DFT results

ScAlSi2 (P-3m1) by OFR2 -> density of states within about 0.2 eV of the Fermi level 0.277 states/eV per atom
InBiS₂ (#12), P = 1.5 GPa by DFT (PBEsol) -> density of states within about 0.2 eV of the Fermi level 0.137 states/eV per atom
CoPt3Pd4 (C2/m) by DFT (PBEsol) -> density of states within about 0.2 eV of the Fermi level 1.446 states/eV per atom, spin polarisation near the Fermi level -27.90 %, largest spin moment on one atom 2.125 μB
Fe₆GaTl (#123), under biaxial strain of +0.75% in the (001) plane by hybrid DFT (HSE06) -> density of states within about 0.2 eV of the Fermi level 0.377 states/eV per atom, spin polarisation near the Fermi level -36.88 %, largest spin moment on one atom 2.989 μB
PdPbI₆ (#166) by rev-vdW-DF2 -> density of states within about 0.2 eV of the Fermi level 0.414 states/eV per atom
HfTaSTe3 (P3m1) by r²SCAN+D3(BJ) -> density of states within about 0.2 eV of the Fermi level 0.575 states/eV per atom
AuSn4InSb4 (P2) by DFT (r2SCAN) (remark: doubtful: this method may have relaxed the cell to another structure than the given one) -> density of states within about 0.2 eV of the Fermi level 0.456 states/eV per atom
AuInSb (#107) by MS-B86bl -> density of states within about 0.2 eV of the Fermi level 0.455 states/eV per atom, mean Fermi velocity 8.434 10⁵ m/s
Ru₃CoAgAl₄ (#42) by DFT (r2SCAN) (remark: doubtful: the average over energy may be far from the value at the Fermi level itself, and can even change the other way) -> density of states within about 0.2 eV of the Fermi level 0.360 states/eV per atom
Hf₂Ti₄NiSb (#6), under biaxial strain of +1.6% in the (100) plane, other dimensions fixed by hybrid DFT (HSE06) -> density of states within about 0.2 eV of the Fermi level 0.665 states/eV per atom, energy relative to the unstrained cell 8.040 meV/atom, mean in-plane stress, positive in tension 4.333 GPa
LaNiAl (#12), +2.25% [010]/[100] shear strain by r²SCAN+rVV10 -> density of states within about 0.2 eV of the Fermi level 0.446 states/eV per atom, energy relative to the unstrained cell 1.823 meV/atom, shear stress 1.258 GPa
CsGa6 (Pm-3m) by vdW-DF2 -> density of states within about 0.2 eV of the Fermi level 0.506 states/eV per atom
Cd₅S₂Se₃ (#139) by WC -> density of states within about 0.2 eV of the Fermi level 0.233 states/eV per atom
VAu₂ (#191) by optB86b-vdW (remark: not the ground state; doubtful) -> density of states within about 0.2 eV of the Fermi level 0.706 states/eV per atom, mean Fermi velocity 3.001 10⁵ m/s
VNbCo6 (P-6m2), on the lattice of VCrCo6 by HISS -> density of states within about 0.2 eV of the Fermi level 0.345 states/eV per atom
SrMnAlIn2 (P4/mmm) by rMS-RPBEl (remark: not the ground state; doubtful) -> density of states within about 0.2 eV of the Fermi level 0.304 states/eV per atom
TiCu₂Al₄ (#166) by DFT (PBEsol) -> density of states within about 0.2 eV of the Fermi level 0.339 states/eV per atom
Ti₄B₃C (#221), at the lattice parameters of Hf₄B₃C by MS2 -> density of states within about 0.2 eV of the Fermi level 0.599 states/eV per atom
AuAg₄Zn₄ (#139) by mBEEF -> density of states within about 0.2 eV of the Fermi level 0.271 states/eV per atom
Hf7Si (I4/mmm) by DFT-LDA -> density of states within about 0.2 eV of the Fermi level 1.129 states/eV per atom
MgCoSn₂ (#63), at the lattice parameters of MgIrSn₂ by revTPSS -> density of states within about 0.2 eV of the Fermi level 0.431 states/eV per atom
Sb2Ga2Se3Te3 (P2/m), +1.8% shear strain between [010] and [100] by r²SCAN+D3(BJ) -> density of states within about 0.2 eV of the Fermi level 0.331 states/eV per atom, energy relative to the unstrained cell 0.808 meV/atom, shear stress 0.517 GPa
Zr₈Pt (#139) by DFT (r2SCAN) -> density of states within about 0.2 eV of the Fermi level 1.425 states/eV per atom
Ru3Ir2Co2 (R-3m) by BEEF-vdW -> density of states within about 0.2 eV of the Fermi level 1.195 states/eV per atom, spin polarisation near the Fermi level -14.34 %, largest spin moment on one atom 1.452 μB